Simulation summary

α-quartz silicon(IV) oxide, As-for-Si substitution next to a B-for-Si substitution, charge +1, spin 1/2, about C1 symmetry, nucleus: O with 1 B at 1.45 Å and 1 Si at 1.65 Å, 2.2 Å from the atom with the most spin by PBEsol on HSE06 geometries (remark: HSE06, which gave the structure, may spread the hole too far) -> ¹⁷O isotropic hyperfine coupling constant -14.7 MHz, anisotropic ¹⁷O hyperfine coupling constant b (A∥ = a + 2b) -53.5 MHz, C$_Q$(¹⁷O) 7.42 MHz, spin density integrated over the atom's Voronoi cell 0.336 electrons
monoclinic hafnium(IV) oxide, Co-for-Hf substitution, charge -2, spin 3/2, about C1 symmetry, nucleus: O with 2 Hf at 1.98 to 2.05 Å and 1 Co at 2.09 Å, 2.09 Å from the atom with the most spin by PBEsol on HSE06 geometries -> ¹⁷O isotropic hyperfine coupling constant -14.8 MHz, anisotropic ¹⁷O hyperfine coupling constant b (A∥ = a + 2b) -3.09 MHz, C$_Q$(¹⁷O) -1.65 MHz, spin density integrated over the atom's Voronoi cell 0.049 electrons